Simulation summary

Calculations on HfGeCl6 in P-31c with r2SCAN+rVV10 yield an average net Bader charge per Hf atom of 2.47 e, an average net Bader charge per Ge atom of 1.21 e and an average net Bader charge per Cl atom of -0.61 e.

With DFT (r2SCAN), we obtain for MgHfCoRh in No. 216 an average net Bader charge per Mg atom of 1.58 e, an average net Bader charge per Hf atom of 1.48 e, an average net Bader charge per Co atom of -1.05 e and an average net Bader charge per Rh atom of -2.02 e.

Calculations on alpha-zinc metaphosphate in No. 15 with DFT (r2SCAN) yield an average net Bader charge per Zn atom of 1.49 e, an average net Bader charge per P atom of 3.89 e and an average net Bader charge per O atom of -1.54 e.

Calculations on La2Rh3Ir2B4 in Fmmm with DFT (r2SCAN) yield an average net Bader charge per La atom of 1.56 e, an average net Bader charge per Rh atom of -0.40 e, an average net Bader charge per Ir atom of -0.82 e and an average net Bader charge per B atom of -0.07 e.

Calculations on MgB12 in Fm-3m with DFT (r2SCAN) yield an average net Bader charge per Mg atom of 1.74 e and an average net Bader charge per B atom of -0.15 e.

With DFT (r2SCAN), we obtain for Sc3CSbN in No. 164 an average net Bader charge per Sc atom of 1.69 e, an average net Bader charge per C atom of -2.14 e, an average net Bader charge per Sb atom of -0.95 e and an average net Bader charge per N atom of -1.98 e.

Calculations on Mg5Rh6Te in No. 65 with DFT (r2SCAN) yield an average net Bader charge per Mg atom of 1.59 e, an average net Bader charge per Rh atom of -1.36 e and an average net Bader charge per Te atom of 0.18 e.

With r2SCAN+U+rVV10, we obtain for CdMn3I8 in R-3m an average net Bader charge per Cd atom of 0.90 e, an average net Bader charge per Mn atom of 1.22 e and an average net Bader charge per I atom of -0.57 e.